Calculated properties

We ran r2SCAN+rVV10 on hexagonal zinc silicon nitride (ZnSiN₂) (P6̄m2) (at a pressure of 1.5 GPa) and found that its change in cell volume is -1.951 %. When rhombohedral HgSSeZn (R3m) (at a pressure of 1 GPa) is calculated with DFT (PBE), the change in cell volume is -1.853 %. When fct FePt (at a pressure of 6 GPa) is calculated with DFT (PBEsol), the change in cell volume is -2.518 %. We ran PBE+D3(BJ) on CuO (P63/mmc) (at 1 GPa) and found that its change in cell volume is -2.507 %. When trigonal C₉Si₃Sn₄ (P3m1) (at a pressure of 8 GPa) is calculated with rVV10, the change in cell volume is -7.670 %. When hexagonal AlBN₂ (P6̄m2) (at a pressure of 2 GPa) is calculated with rVV10, the change in cell volume is -5.969 %. When hexagonal CHfMoN (P6̄) (at a pressure of 4 GPa) is calculated with DFT (r2SCAN), the change in cell volume is -1.458 %. We ran r2SCAN+rVV10 on rhombohedral C₆GeSi₇ (R3m) (at a pressure of 2 GPa) and found that its change in cell volume is -2.635 %. When rhombohedral C₇HfTi₆ (R3̄m) (at a pressure of 8 GPa) is calculated with DFT (PBE), the change in cell volume is -3.020 %. When trigonal CGe₂Si₂Sn (P3m1) (at a pressure of 2 GPa) is calculated with rev-vdW-DF2, the change in cell volume is -2.752 %. When tetragonal O₅SnW (I4mm) (at a pressure of 8 GPa) is calculated with DFT (PBEsol), the change in cell volume is -6.896 %. When rhombohedral AlAs₄Ga₅P₂ (R3) (at a pressure of 6 GPa) is calculated with DFT (PBEsol), the change in cell volume is -6.663 %. We ran DFT (PBEsol) on β-tin (at a pressure of 1 GPa) and found that its change in cell volume is -1.702 %. We ran rev-vdW-DF2 on tetragonal CdO₂Sn (P4mm) (at a pressure of 3 GPa) and found that its change in cell volume is -6.370 %. When hexagonal AlB₅P₆ (P6̄2m) (at a pressure of 4 GPa) is calculated with PBE+D3(BJ), the change in cell volume is -9.671 %. When tetragonal MoO₆W (P4/mmm) (at a pressure of 10 GPa) is calculated with DFT (r2SCAN), the change in cell volume is -3.723 %.